Calculated properties

When the initial uptake of (2,4-dimethylpentadienyl)(ethylcyclopentadienyl)ruthenium after the inhibitor aniline (100 Pa; a layer with a one-molecule gap in each cell wherever it stays) on bare Ru(0001) versus amorphous SiO2 with 4.1 OH per nm² (precursor at 10 Pa) is calculated with transition-state theory on rev-vdW-DF2//r2SCAN+rVV10 (no better than guessing on published processes) (remark: this method missed its lab check on sticking probabilities; first steps on ideal surfaces, not a film's selectivity; one patch of a glass that a learned potential made; the slab has a lower form; this approach missed its lab check on selectivity; uptake on Ru(0001) may be too high; uptake on SiO2 is rough), the log10 of the uptake selectivity for Ru(0001) over SiO$_2$ (ratio of rates) at 250 °C is 8.1 and the log10 of the uptake selectivity for Ru(0001) over SiO$_2$ (ratio of rates) at 350 °C is 6.6.